Computed values

Al2 Se5 [C2/m, #12] was studied in r2SCAN+rVV10, where its formation energy equals -0.68 eV/atom.
Within SevenNet-l3i5 (machine-learned potential), Al1 Lu1 Si2 [P-3m1, #164] is found to have a formation energy of -0.38 eV/atom.
Ba2 Co2 Zn1 [R-3m, #166] was studied in r2SCAN+rVV10, where its formation energy equals 0.07 eV/atom.
Within HSE06, α-NaFeO2-type SrHfN2 [R-3m, #166] is found to have a formation energy of -1.50 eV/atom.
Within r2SCAN, Al3 Co2 Ni1 [P4/mmm, #123] is found to have a formation energy of -0.57 eV/atom.
MgZnSe2 [P3m1] was studied in RPA@r2SCAN, where its formation energy equals -1.19 eV/atom.
Rh3 Sn1 [I4/mmm, #139] was studied in PBEsol, where its formation energy equals -0.26 eV/atom.
TaPt [P4/mmm] was studied in HSE06 (remark: doubtful: it includes the strain energy of another functional's geometry), where its formation energy equals -0.76 eV/atom.
Cd1 Mg1 Se2 [P1, #1] was studied in PBEsol, where its formation energy equals -0.84 eV/atom.
In4 O9 Sr3 [R32, #155] was studied in PBEsol, where its formation energy equals -2.06 eV/atom.
Within HSE06, Ga1 In1 Li2 Te4 [I-4, #82] (remark: doubtful: it includes the strain energy of another functional's geometry) is found to have a formation energy of -0.76 eV/atom.
Within MACE-MPA-0 (machine-learned potential), Cd3 Ga1 Sr1 [I4mm, #107] is found to have a formation energy of -0.30 eV/atom.
Nb1 P2 Zr1 [R3m, #160] was studied in HSE06, where its formation energy equals -1.23 eV/atom.
Within PBEsol, Mg2 Pd3 Sc1 [P4/mmm, #123] is found to have a formation energy of -0.78 eV/atom.
Within SevenNet-0 (machine-learned potential), Cu1 Ga2 Li1 S1 Se3 [P1, #1] is found to have a formation energy of -0.72 eV/atom.
Within HSE06, F6 Ta1 Tl1 [R-3m, #166] is found to have a formation energy of -3.11 eV/atom.
Within HSE06, Li1 Na1 O2 [P-6m2, #187] is found to have a formation energy of -1.06 eV/atom.
Na2InNbO4 [I-42m] was studied in RPA@r2SCAN, where its formation energy equals -2.06 eV/atom.
Within HSE06, YAu2Si2 [I4/mmm] is found to have a formation energy of -0.61 eV/atom.
Au1 Zn1 Zr2 [P4/mmm, #123] was studied in PET-OMat-S (machine-learned potential), where its formation energy equals -0.40 eV/atom.
Within r2SCAN+SOC, Au4 In4 La1 Sc2 Y1 [C2/m, #12] (remark: doubtful: it includes the strain energy of another functional's geometry) is found to have a formation energy of -0.77 eV/atom.
Cu3 V1 [Pm-3m, #221] was studied in r2SCAN+rVV10, where its formation energy equals 0.18 eV/atom.
C1 Fe2 Ga2 Y1 [P4/mmm, #123] was studied in SOGGA, where its formation energy equals -0.43 eV/atom.
Al3 Cu1 Ru2 W2 [P4mm, #99] was studied in HSE06, where its formation energy equals -0.01 eV/atom.
Hg1 Mg3 Te4 [P-43m, #215] was studied in PBEsol, where its formation energy equals -0.65 eV/atom.
Within vdW-DF3-opt2, Cd1 Mg3 Se4 [Cmmm, #65] is found to have a formation energy of -1.08 eV/atom.
Within LDA, Al1 As1 N2 Ti4 [P-6m2, #187] (remark: doubtful: it includes the strain energy of another functional's geometry) is found to have a formation energy of -1.61 eV/atom.
Mo1 Sn1 Te4 [P-6m2, #187] was studied in PET-MAD-S 1.6 (machine-learned potential) (remark: doubtful: it includes the strain energy of another functional's geometry), where its formation energy equals -0.05 eV/atom.
Within AM05, LaPdCu2 [R3m] is found to have a formation energy of -0.29 eV/atom.
Within PBEsol, Ru1 Ti2 V2 [R-3m, #166] is found to have a formation energy of -0.20 eV/atom.
Within vdW-DF3-opt1, HfTiAsP [P63mc] (remark: doubtful: it includes the strain energy of another functional's geometry) is found to have a formation energy of -1.22 eV/atom.
Within PBEsol, Mo3 Ta1 [Cmcm, #63] is found to have a formation energy of -0.12 eV/atom.